Calculated properties

formula, space group, case, functional, remark, energy of the highest saddle above the substitutional guest [eV]
tetragonal Ta, "P4_2/mnm, tetragonal", Ag hopping between interstitial positions, PBEsol on r²SCAN geometries, the same calculation in r2SCAN missed its lab check; a lower path may be missing, 4.63